trigonal AuNaCl$_2$ (space group P3m1) / PBE / formation energy -0.85 eV per atom
tetragonal PdPtFe$_2$ (space group P4/mmm), ferromagnetic / PBE / formation energy -0.15 eV per atom
PtSnV2Se8 (space group P3m1) / r2SCAN (remark: doubtful: it includes the strain energy of another functional's geometry) / formation energy -0.59 eV per atom
cubic barium metatitanate / r2SCAN / formation energy -3.40 eV per atom; vs experiment: BaTiO3 (P4mm): formation enthalpy -1659.8 kJ/mol (298 K)
Li2BiSbS6 (space group R-3) / PET-OMat-S (machine-learned potential) / formation energy -0.27 eV per atom
monoclinic V$_3$NbTa$_4$C$_4$ (space group Pm) / PBEsol / formation energy -0.56 eV per atom
tetragonal SnPb$_4$S$_5$ (space group I4/mmm) / PBE / formation energy -0.53 eV per atom
monoclinic ordered In$_{0.375}$Al$_{0.625}$N (space group Pm) / PBE (remark: doubtful: it includes the strain energy of another functional's geometry) / formation energy -0.75 eV per atom